| Formula | Symmetry | System | measured | Method | Result |
|---|---|---|---|---|---|
| Pt₆Cu₅As | C2/m | - | - | DFT-r2SCAN | bulk elastic modulus 208 GPa |
| B11 ZrAg | P4/nmm | - | - | DFT-r2SCAN | net spin moment 0.00 Bohr magnetons per atom |
| Ti₃ZnN | Cmcm | - | - | DFT-r2SCAN | formation energy -1.00 eV/atom |
| MoAlGe | P3212 | (0001) surface | - | DFT-r2SCAN | γ_surf 2.04 J/m^2 |
| D023 Pd₃In(114) | - | - | - | DFT-r2SCAN | adsorption energy E_ads of H at the r2SCAN level -0.60 eV; adsorption energy E_ads of O at the r2SCAN level 1.43 eV; hydrogen adsorption energy minus oxygen adsorption energy with the r2SCAN meta-GGA functional -2.03 eV |
| Ir₂Sn₃ | P6₃/mmc | - | - | DFT-r2SCAN | cell volume per atom 20.6 Å^3/atom |
| Mg3TeO6 | R-3 | (11-20) surface | - | DFT-r2SCAN | ionization energy 5.79 eV |
| Hf₃Al₄C₆(0001) | R-3m | - | - | the study of adsorption in HSE06 (starting from r2SCAN's structures) | HSE06 ΔE_ads(O) 1.235 eV |
| K₂Cu₂ZrTe₄ | Fmm2 | - | - | r2SCAN+rVV10 | shear modulus 15 GPa; Young's modulus (Y) 39 GPa |
| Tl₂Te₃ (dithallium tritelluride) | C2/c | carriers: holes | - | HSE06 with spin-orbit coupling where it matters, at 300 K | m*_DOS,h (HSE06) 0.80 m_e |
| Lu₂MgS₄ | Fd-3m | - | - | r2SCAN+rVV10 | formation energy -2.16 eV/atom |
| MgV₁₁Ga₈C₄ | C2 | non-spin-polarized | - | DFT-r2SCAN | cell volume per atom 12.2 Å^3/atom |
| NaFePO4 | Pnma | - | density 3.66 g/cm³ (maricite, measured specific gravity, natural mineral) | r2SCAN+rVV10 | mass per unit volume 3.79 g/cm^3; decomposition energy (negative if stable) 15 meV per atom; energy of cohesion 5.21 eV/atom |
| La₂SnSe₅ | Pbam | - | - | r2SCAN+rVV10 | cell volume per atom 25.5 Å^3/atom |
| Mo₃Zn₃N | Fd-3m | native N interstitial | - | DFT-r2SCAN | binding energy (BE) of one additional N atom -0.58 eV; volume change on inserting one N atom 6.6 Å³; change in total magnetic moment of the cell on adding one N atom 0.00 μ_B |
| GdCl3 | C2/m | - | - | r2SCAN+rVV10 | E_exf 9.3 meV Å⁻²; exfoliation energy excluding the vdW contribution 1.67 meV Å⁻² |